When the gas-phase dissociative ionization e⁻ + CFClBrI → CClBrI⁺ + F + 2 e⁻ is calculated with r2SCAN-D4//ωB97X-D3(BJ), the thermochemical threshold at 0 K is 11.99 eV.
When the gas-phase EI fragmentation pathway GaH(OH)<sub>2</sub> + e⁻ → Ga(OH)<sub>2</sub> + H⁺ + 2e⁻ is calculated with PBE0-D3(BJ)//ωB97X-D3(BJ) (remark: not checked against measurements), the thermochemical threshold at 0 K is 16.86 eV.
When the reaction GaHFCl(g) + e⁻ → GaHCl(g) + F⁻(g) is calculated with ωB97M-V//ωB97X-D3(BJ) (remark: not checked against measurements), the thermochemical threshold at 0 K is 2.08 eV.
When the gas-phase ion-pair formation e⁻ + PtHMe3 → PtMe3⁺ + H⁻ + e⁻ is calculated with r2SCAN-D4//ωB97X-D3(BJ) (remark: not checked against measurements), the thermochemical threshold at 0 K is 8.12 eV.
We ran PBE0-D3(BJ)//ωB97X-D3(BJ) on gas-phase Lu(OH)⁺ production via e⁻ + Lu(OH)<sub>2</sub> → Lu(OH)⁺ + OH + 2e⁻ (remark: not checked against measurements) and found that its thermochemical threshold at 0 K is 11.02 eV.
We ran PBE0-D3(BJ)//ωB97X-D3(BJ) on the gas-phase dissociative ionization e⁻ + Sc(OH) → Sc⁺ + OH + 2 e⁻ (remark: not checked against measurements) and found that its thermochemical threshold at 0 K is 11.21 eV.
We ran PBE0-D3(BJ)//ωB97X-D3(BJ) on the gas-phase ion-pair formation e⁻ + PH2(OtBu) → PH(OtBu)⁺ + H⁻ + e⁻ (remark: not checked against measurements) and found that its thermochemical threshold at 0 K is 10.00 eV.
When the gas-phase dissociative ionization e⁻ + SiMe(OEt)3 → Si(OEt)3 + CH3⁺ + 2 e⁻ is calculated with B2GP-PLYP-D3(BJ)//ωB97X-D3(BJ) (remark: not checked against measurements), the thermochemical threshold at 0 K is 13.82 eV.